{"formula": "SrCu2O2", "sg": "I41/amd", "case": "Ag substituting for Cu, 1 in 12", "xc": "PBEsol", "substitution energy [eV]": 0.57}
{"formula": "CuBC4N4", "sg": "P-43m, #215", "case": "selenium on the nitrogen site (SeN), 12.5% Se", "xc": "HSE06", "net μ_spin per cell [μB]": 1, "highest spin moment of any atom [μB]": 0.375}